First-principles data

r2SCAN predicts that Li6TiSi (space group Pmmn) has an atomic volume of 19.4 Å3/atom.